DFT results

Task: estimate the r2SCAN+rVV10 on rescaled rev-vdW-DF2 geometries result for substitutional N at a top-layer Si site of the Si-terminated NiSi2(111) surface (N relaxes off the site) (remark: the same calculation in rev-vdW-DF2 missed its lab check on pure metals).
Answer: substitution energy (N taken from gaseous NH3 minus 3/2 H2, Si returned to solid Si) 3.08 eV and segregation energy (from the like site 4.6 Å deep, negative if this site is favored) -0.24 eV

Task: estimate the rev-vdW-DF2 result for the B_Al defect 2.1 Å beneath the Al/Ru-terminated (110) surface of RuAl (remark: this method missed its lab check on pure metals).
Answer: substitution energy (B taken from gaseous BH3 minus 3/2 H2, Al returned to solid Al) 0.69 eV and segregation energy (from the like site 4.2 Å deep, negative if this site is favored) -0.23 eV

Task: estimate the rev-vdW-DF2 result for Ir substituting for one Si atom in the top layer of the Ni/Si-terminated NiSi(111) surface (axes b < a < c, Ir relaxes off the site) (remark: this method missed its lab check on pure metals; a host atom moved far off its site).
Answer: substitution energy (Ir taken from solid Ir, Si returned to solid Si) 1.24 eV and segregation energy (from the like site 4.9 Å deep, negative if this site is favored) -0.86 eV

Task: estimate the BEEF-vdW on rescaled rev-vdW-DF2 geometries result for Cu substituting for one Si atom at a depth of 2.3 Å in Mo/Si-terminated tetragonal MoSi2(110) (remark: the same calculation in rev-vdW-DF2 missed its lab check on pure metals).
Answer: substitution energy (Cu taken from solid Cu, Si returned to solid Si) 1.74 eV

Q: What does RPBE on rescaled rev-vdW-DF2 geometries give for a single tantalum solute atom on a substitutional site 4.5 Å below the (0001) surface of titanium (remark: the same calculation in rev-vdW-DF2 missed its lab check on pure metals; magnetic, but relaxed without spin)?
A: The substitution energy (Ta taken from solid Ta, Ti returned to solid Ti) is 0.29 eV.

Q: What does BEEF-vdW on rescaled rev-vdW-DF2 geometries give for a substitutional O atom in the top layer of Ru(10-11) (O relaxes off the site) (remark: the same calculation in rev-vdW-DF2 missed its lab check on pure metals)?
A: The substitution energy (O taken from gaseous H2O minus H2, Ru returned to solid Ru) is 0.60 eV and the segregation energy (from the like site 4.4 Å deep, negative if this site is favored) is -3.26 eV.

Q: What does PBEsol on r2SCAN geometries give for Ru_Ni substitutional defect in amorphous Ni50Zr50 (mean over sites) (remark: not checked against measurements; a learned potential made the glass; only 2 sites gave a value)?
A: The substitution energy (against bulk Ru and bulk Ni) is -0.03 eV.

Q: What does r2SCAN+rVV10 on rescaled rev-vdW-DF2 geometries give for substitutional Ge on one Si site 4.5 Å below the Si-terminated CoSi2(111) surface (remark: the same calculation in rev-vdW-DF2 missed its lab check on pure metals; the thin clean slab is slightly more stable with its upper planes slid)?
A: The substitution energy (Ge taken from solid Ge, Si returned to solid Si) is 0.73 eV and the segregation energy (from the like site 6.1 Å deep, negative if this site is favored) is 0.00 eV.

Task: estimate the RPBE on rescaled rev-vdW-DF2 geometries result for a single Ta-for-Rh substitution 0.2 Å under the mixed Al–Rh termination of RhAl(110) (remark: the same calculation in rev-vdW-DF2 missed its lab check on pure metals).
Answer: substitution energy (Ta taken from solid Ta, Rh returned to solid Rh) 2.86 eV and segregation energy (from the like site 4.3 Å deep, negative if this site is favored) -0.57 eV

Q: What does BEEF-vdW on rescaled rev-vdW-DF2 geometries give for Si-terminated C54-TiSi2(111) with one Ti atom 1.8 Å below the surface replaced by Ta (axes a < b < c) (remark: the same calculation in rev-vdW-DF2 missed its lab check on pure metals; the clean surface is partly reconstructed)?
A: The substitution energy (Ta taken from solid Ta, Ti returned to solid Ti) is 0.40 eV and the segregation energy (from the like site 4.7 Å deep, negative if this site is favored) is 0.14 eV.

Task: estimate the RPBE on rescaled rev-vdW-DF2 geometries result for C in place of one Mo atom in the top plane of the Mo(111) surface (C relaxes off the site) (remark: the same calculation in rev-vdW-DF2 missed its lab check on pure metals).
Answer: substitution energy (C taken from gaseous CH4 minus 2 H2, Mo returned to solid Mo) 1.91 eV and segregation energy (from the like site 5.2 Å deep, negative if this site is favored) -2.21 eV

Task: estimate the RPBE on rescaled rev-vdW-DF2 geometries result for a single Ge-for-Co substitution 2.1 Å under the mixed Al–Co termination of CoAl(110) (remark: the same calculation in rev-vdW-DF2 missed its lab check on pure metals; metastable, as a structure with a displaced host atom lies over 1 eV lower).
Answer: substitution energy (Ge taken from solid Ge, Co returned to ferromagnetic solid Co) 1.70 eV and segregation energy (from the like site 4.1 Å deep, negative if this site is favored) -0.92 eV

Task: estimate the r2SCAN+rVV10 on rescaled rev-vdW-DF2 geometries result for C substituting for one Ir atom 2.2 Å beneath the stepped Ir(211) surface (C relaxes off the site) (remark: the same calculation in rev-vdW-DF2 missed its lab check on pure metals).
Answer: substitution energy (C taken from gaseous CH4 minus 2 H2, Ir returned to solid Ir) 2.01 eV and segregation energy (from the like site 4.6 Å deep, negative if this site is favored) -2.45 eV

Q: What does BEEF-vdW on rescaled rev-vdW-DF2 geometries give for substitutional Br at the Ir site 0.6 Å below the Si-terminated IrSi(011) surface (axes b < a < c, Br relaxes off the site) (remark: the same calculation in rev-vdW-DF2 missed its lab check on pure metals; metastable, as the impurity lies lower away from the site)?
A: The substitution energy (Br taken from gaseous HBr minus ½ H2, Ir returned to solid Ir) is 0.35 eV.

Q: What does r2SCAN+rVV10 on rescaled rev-vdW-DF2 geometries give for one Pt-for-Si substitution 2.5 Å deep in tetragonal WSi2(112) with Si termination (remark: the same calculation in rev-vdW-DF2 missed its lab check on pure metals; metastable, as a structure with a displaced host atom lies over 1 eV lower)?
A: The substitution energy (Pt taken from solid Pt, Si returned to solid Si) is 1.60 eV and the segregation energy (from the like site 4.4 Å deep, negative if this site is favored) is -0.51 eV.

Task: estimate the r2SCAN+rVV10 on rescaled rev-vdW-DF2 geometries result for a single aluminum solute atom on a substitutional site 2.2 Å below the (111) surface of rhodium (remark: the same calculation in rev-vdW-DF2 missed its lab check on pure metals; the slab may have a lower magnetic state).
Answer: substitution energy (Al taken from solid Al, Rh returned to solid Rh) -2.24 eV and segregation energy (from the like site 4.3 Å deep, negative if this site is favored) -0.49 eV